Calculated properties

Task: estimate the r2SCAN meta-GGA result for a Zn atom (bonded to 4 O; 2.97 Å from the defect) at interstitial H (charge +1; as a hydroxyl; nearest metals Ga at 2.6 Å, In at 2.8 Å, Ga at 2.9 Å, Zn at 3.0 Å and Zn at 3.4 Å) in amorphous InGaZnO4 with a low mass density of 4.75 g cm⁻³ (remark: not checked against measurements; a learned potential made the glass; without the cell's charged background, about 0.2 eV higher per unit of positive charge; with the core hole its sign may differ).
Answer: ΔEB(Zn 1s, initial state) with respect to the pristine-film Zn average 0.37 eV and ΔEB(Zn 1s, initial state) with respect to the same site in the defect-free cell 0.55 eV